When AgScSe2 (orthorhombic, AgErSe2 type, P212121) is measured, the density is 5.33 g/cm³ (X-ray density).
Task: estimate the DFT-HSE06 result for AgScSe$_{2}$ (P$\bar{3}$m1, no. 164).
Answer: computed direct band gap 2.26 eV, volumetric mass density 5.88 g/cm³ and signed distance to the hull of all other phases (positive above) 7 meV atom⁻¹

In experiments on Ge3Os2 (orthorhombic, Ru2Si3 type, Pbcn), the density is 12.82 g/cm³.
Q: What does DFT-r2SCAN give for Ge$_{3}$Os$_{2}$ (P$\bar{4}$c2, no. 116)?
A: The volumetric mass density is 12.82 g/cm³, the signed distance to the hull of all other phases (positive above) is 11 meV atom⁻¹ and the cohesion energy is 5.62 eV/atom.